## LiMgAlH6 [No. 150]
derived from HSE06, and from the study of self-trapping (r²SCAN, with the carrier's self-interaction removed) results
theoretical band gap less the depth of the self-trapped hole's level: 2.49 eV

## NaBa3SbO6 [No. 167]
derived from HSE06, and from the study of self-trapping (r²SCAN, with the carrier's self-interaction removed) results
theoretical band gap less the depth of the self-trapped hole's level: 2.96 eV

## Sb4O5Br2 [No. 14]
derived from HSE06, and from the study of self-trapping (r²SCAN+rVV10, with the carrier's self-interaction removed) results
theoretical band gap less the depth of the self-trapped hole's level: 2.31 eV

## LiMoO2(AsO4) [Pna21]
derived from HSE06, and from the study of self-trapping (r²SCAN, with the carrier's self-interaction removed) results
theoretical band gap less the depth of the self-trapped hole's level: 2.04 eV